Calculated properties

compound, space group, case, functional, EA [eV]
In2AsSb, "P3m1, No. 156", "(11-20) face, 4.4 Å thick film", DFT (r2SCAN), 3.6
InGaAsBi, "R3m, No. 160", "(11-20) face, 8.8 Å thick film", DFT-PBEsol, 3.9